Simulation summary

LDA gives an anatase TiO2 supercell of 16 formula units with 2 Ti replaced by Nd and 1 O vacancy (fully optimized lattice, most stable atomic arrangement found) (remark: the same calculation in r2SCAN+rVV10 missed its lab check; the rutile cell is partly reconstructed; the rutile cell can't hold a distortion that may lower it; the anatase cell is partly reconstructed; these methods wrongly put other TiO2 phases below rutile) an energy relative to rutile of -50.2 meV per formula unit.

HSE06 on r2SCAN+rVV10 geometries gives TiO2 in the anatase structure with 1 Ti vacancy accompanying 4 Ti-site P per 12 formula units (fully optimized lattice, most stable atomic arrangement found) (remark: the same calculation in r2SCAN+rVV10 missed its lab check; the rutile cell is partly reconstructed; the anatase cell is partly reconstructed; these methods wrongly put other TiO2 phases below rutile) an energy relative to rutile of 88.6 meV per formula unit.